When Al2GeO4F2 in Pnma, orthorhombic is calculated with DFT (r2SCAN), the mean Bader effective charge Q_B of Al is 2.62 e, the mean Bader effective charge Q_B of Ge is 2.54 e, the mean Bader effective charge Q_B of O is -1.49 e and the mean Bader effective charge Q_B of F is -0.91 e.

We ran DFT (r2SCAN) on Pt6Cu5 in P-1, triclinic and found that its mean Bader effective charge Q_B of Pt is -0.30 e and its mean Bader effective charge Q_B of Cu is 0.36 e.

We ran r2SCAN+rVV10 on RbLaZnSe3 in Cmcm and found that its mean Bader effective charge Q_B of Rb is 0.82 e, its mean Bader effective charge Q_B of La is 1.85 e, its mean Bader effective charge Q_B of Zn is 0.71 e and its mean Bader effective charge Q_B of Se is -1.13 e.

When W4MoCr in P4/mmm is calculated with DFT (r2SCAN), the mean Bader effective charge Q_B of W is -0.10 e, the mean Bader effective charge Q_B of Mo is 0.09 e and the mean Bader effective charge Q_B of Cr is 0.30 e.

When Nb8Zn in I4/mmm, tetragonal is calculated with DFT (r2SCAN), the mean Bader effective charge Q_B of Nb is 0.10 e and the mean Bader effective charge Q_B of Zn is -0.78 e.

We ran DFT (r2SCAN) on MnPd4Sb in C2/m, monoclinic and found that its mean Bader effective charge Q_B of Mn is 0.93 e, its mean Bader effective charge Q_B of Pd is -0.34 e and its mean Bader effective charge Q_B of Sb is 0.42 e.

When C18H10F2N2O4 in P21/c is calculated with r2SCAN+rVV10, the mean Bader effective charge Q_B of C is 0.37 e, the mean Bader effective charge Q_B of H is 0.21 e, the mean Bader effective charge Q_B of O is -1.18 e, the mean Bader effective charge Q_B of N is -1.30 e and the mean Bader effective charge Q_B of F is -0.67 e.

We ran DFT (r2SCAN) on Y6Cu2S in P21/c and found that its mean Bader effective charge Q_B of Y is 1.11 e, its mean Bader effective charge Q_B of Cu is -2.43 e and its mean Bader effective charge Q_B of S is -1.78 e.

We ran r2SCAN+rVV10 on Cs5AtCl4 in I4/m and found that its mean Bader effective charge Q_B of Cs is 0.84 e, its mean Bader effective charge Q_B of At is -0.76 e and its mean Bader effective charge Q_B of Cl is -0.86 e.

We ran DFT (r2SCAN) on Ca2Ni3Ge2 in C2/m and found that its mean Bader effective charge Q_B of Ca is 1.35 e, its mean Bader effective charge Q_B of Ni is -0.48 e and its mean Bader effective charge Q_B of Ge is -0.64 e.

We ran r2SCAN+U on CoSb3(PO4)6 in P1, triclinic and found that its mean Bader effective charge Q_B of Co is 1.95 e, its mean Bader effective charge Q_B of Sb is 3.31 e, its mean Bader effective charge Q_B of P is 3.91 e and its mean Bader effective charge Q_B of O is -1.47 e.

We ran DFT (r2SCAN) on Ba2PdGe in Amm2, orthorhombic and found that its mean Bader effective charge Q_B of Ba is 1.14 e, its mean Bader effective charge Q_B of Pd is -1.15 e and its mean Bader effective charge Q_B of Ge is -1.14 e.

When FeRhF6 in R-3, rhombohedral is calculated with r2SCAN+U, the mean Bader effective charge Q_B of Fe is 2.15 e, the mean Bader effective charge Q_B of Rh is 1.76 e and the mean Bader effective charge Q_B of F is -0.65 e.

We ran DFT (r2SCAN) on Ba4AgAu2 in Pnma, orthorhombic and found that its mean Bader effective charge Q_B of Ba is 1.12 e, its mean Bader effective charge Q_B of Ag is -1.39 e and its mean Bader effective charge Q_B of Au is -1.54 e.

When Sc6AgAu5 in Cmmm, orthorhombic is calculated with DFT (r2SCAN), the mean Bader effective charge Q_B of Sc is 1.64 e, the mean Bader effective charge Q_B of Ag is -1.10 e and the mean Bader effective charge Q_B of Au is -1.75 e.

When hexagonal BaTcO3 is calculated with DFT (r2SCAN), the mean Bader effective charge Q_B of Ba is 1.61 e, the mean Bader effective charge Q_B of Tc is 2.04 e and the mean Bader effective charge Q_B of O is -1.21 e.

When Sc8Ga2Bi in C2/m, monoclinic is calculated with DFT (r2SCAN), the mean Bader effective charge Q_B of Sc is 0.85 e, the mean Bader effective charge Q_B of Ga is -2.40 e and the mean Bader effective charge Q_B of Bi is -1.97 e.

When Sr3MgPd8 in R3m, rhombohedral is calculated with DFT (r2SCAN), the mean Bader effective charge Q_B of Sr is 1.33 e, the mean Bader effective charge Q_B of Mg is 1.49 e and the mean Bader effective charge Q_B of Pd is -0.68 e.

When Ag2AlGeTe4 in Pmn21 is calculated with r2SCAN+rVV10, the mean Bader effective charge Q_B of Ag is 0.14 e, the mean Bader effective charge Q_B of Al is 1.97 e, the mean Bader effective charge Q_B of Ge is 0.46 e and the mean Bader effective charge Q_B of Te is -0.68 e.

When Sr2MgGa3Sn4 in P-4m2, tetragonal is calculated with DFT (r2SCAN), the mean Bader effective charge Q_B of Sr is 1.42 e, the mean Bader effective charge Q_B of Mg is 1.41 e, the mean Bader effective charge Q_B of Ga is -0.25 e and the mean Bader effective charge Q_B of Sn is -0.88 e.

We ran DFT (r2SCAN) on GdPb3 in Pm-3m, cubic and found that its mean Bader effective charge Q_B of Gd is 1.41 e and its mean Bader effective charge Q_B of Pb is -0.47 e.

When Ba2ThIrO6 in Fm-3m, cubic is calculated with DFT (r2SCAN), the mean Bader effective charge Q_B of Ba is 1.58 e, the mean Bader effective charge Q_B of Th is 2.60 e, the mean Bader effective charge Q_B of Ir is 1.79 e and the mean Bader effective charge Q_B of O is -1.26 e.

We ran DFT (r2SCAN) on LaPt2AuSi in P4/nmm, tetragonal and found that its mean Bader effective charge Q_B of La is 1.72 e, its mean Bader effective charge Q_B of Pt is -1.29 e, its mean Bader effective charge Q_B of Au is -0.37 e and its mean Bader effective charge Q_B of Si is 1.23 e.

When Ba2HgThS5 in Cmc21, orthorhombic is calculated with r2SCAN+rVV10, the mean Bader effective charge Q_B of Ba is 1.49 e, the mean Bader effective charge Q_B of Hg is 0.48 e, the mean Bader effective charge Q_B of Th is 2.35 e and the mean Bader effective charge Q_B of S is -1.16 e.

We ran DFT (r2SCAN) on LaMgPd2In4 in Amm2, orthorhombic and found that its mean Bader effective charge Q_B of La is 1.42 e, its mean Bader effective charge Q_B of Mg is 1.48 e, its mean Bader effective charge Q_B of Pd is -1.25 e and its mean Bader effective charge Q_B of In is -0.10 e.

We ran DFT (r2SCAN) on Sc2NiAl4Si2 in I4/mmm, tetragonal and found that its mean Bader effective charge Q_B of Sc is 1.45 e, its mean Bader effective charge Q_B of Ni is -4.30 e, its mean Bader effective charge Q_B of Al is 1.60 e and its mean Bader effective charge Q_B of Si is -2.51 e.

We ran DFT (r2SCAN) on CrRhPt2 in I4/mmm, tetragonal and found that its mean Bader effective charge Q_B of Cr is 1.12 e, its mean Bader effective charge Q_B of Rh is -0.08 e and its mean Bader effective charge Q_B of Pt is -0.52 e.

We ran DFT (r2SCAN) on YMg5Pd6 in P2/m and found that its mean Bader effective charge Q_B of Y is 1.66 e, its mean Bader effective charge Q_B of Mg is 1.58 e and its mean Bader effective charge Q_B of Pd is -1.59 e.

When V2NiPd6 in Fmmm, orthorhombic is calculated with DFT (r2SCAN), the mean Bader effective charge Q_B of V is 1.23 e, the mean Bader effective charge Q_B of Ni is -0.02 e and the mean Bader effective charge Q_B of Pd is -0.41 e.

When Hf3Ir2In3 in P-62m, hexagonal is calculated with DFT (r2SCAN), the mean Bader effective charge Q_B of Hf is 1.63 e, the mean Bader effective charge Q_B of Ir is -1.97 e and the mean Bader effective charge Q_B of In is -0.31 e.

When Ti8PdAg3 in P4/mmm is calculated with DFT (r2SCAN), the mean Bader effective charge Q_B of Pd is -1.28 e and the mean Bader effective charge Q_B of Ag is -1.00 e.

We ran DFT (r2SCAN) on ScHf2Co in Cmcm, orthorhombic and found that its mean Bader effective charge Q_B of Sc is 1.33 e, its mean Bader effective charge Q_B of Hf is 0.51 e and its mean Bader effective charge Q_B of Co is -2.35 e.